DFT results

Na3ScF2Cl4 in I4/mmm / DFT (PBE) / volume per atom: 30.6 A^3/atom
ScMn4Al8 in I4/mmm / AM05 / D(E) averaged from about 0.4 eV below to about 0.4 eV above E$_{F}$: 0.669 states/eV per atom
Na2YAgBr6 in Fm-3m / HSE06@PBE / theoretical direct band gap: 4.108 eV
scandium nitride ScN in P6$_{3}$/mmc, (0001) biaxial strain, ε = +0.75% / optB88-vdW / hole conductivity effective mass (directional harmonic mean): 0.351 mₑ / strain energy per atom: 1.579 meV/atom / average in-plane stress (σ$_{xx}$ + σ$_{yy}$)/2 (tensile > 0): 2.464 GPa
zincblende SiSn / DFT (PBE) / relative energy vs. the R3m polymorph: -59.69 meV/atom
bismuth iron aluminum oxide BiFe$_{2}$AlO$_{6}$ in R3 / DFT (PBE) / hole conductivity effective mass (directional harmonic mean): 1.499 mₑ / largest local magnetic moment (spin contribution): 3.710 μ_B
magnesium cadmium zinc telluride MgCdZn$_{2}$Te$_{4}$ in Pm / PET-MAD-S 1.6+D3(BJ) (machine-learned potential) / formation enthalpy: -0.68 eV per atom
HgZnO2 in P3m1 / optB86b-vdW / theoretical bandgap energy: 0.00 eV
CdHgPBr in Pmm2, +0.5% uniaxial strain along [010] / MACE-MPA-0 (machine-learned potential) (remark: without LO-TO splitting) / highest phonon wavenumber at q = 0 (without LO–TO splitting): 356 cm-1
Y-Pd-In compound YPdIn in F$\bar{4}$3m / DFT (PBE) / D(E) averaged from about 0.2 eV below to about 0.2 eV above E$_{F}$: 1.441 states/eV per atom / mean Fermi speed: 2.650 10⁵ m/s
ZnCdSb2O7 in Imma / r2SCAN meta-GGA / electron effective mass m*: 0.23 mₑ
Sn$_{2}$SSe in R$\bar{3}$m, R$\bar{3}$m atomic arrangement with 25% mixed pairs / DFT-LDA / theoretical bandgap energy: 0.00 eV
Mn-Fe-Ga compound Mn$_{3}$Fe$_{3}$Ga$_{2}$ in C2/m, (010) biaxial strain, ε = +2.4% / r2SCAN meta-GGA / magnetic moment: 1.60 μ_B/atom
Ge$_{2}$BiGaTe$_{5}$ in P3m1, (0001) plane strained biaxially by -4.5%, remaining dimensions unchanged / HSE06 hybrid DFT / theoretical bandgap energy: 0.00 eV
chalcostibite CuSbS$_{2}$ in Pnma, (001) biaxial strain, ε = +0.8% / DFT (PBE) / distance from sulfur to the furthest atom in its first coordination sphere: 2.624 angstrom / strain perpendicular to the (001) plane: -0.675 %
Cd$_{2}$BiAsS$_{6}$ in P$\bar{3}$1c / HSE06@PBE / theoretical bandgap energy: 0.84 eV